DFT results

* CaCu₄Al₇Pb (P1), pair in the far arrangement: r²SCAN closest separation of the Pb atom pair 4.335 Å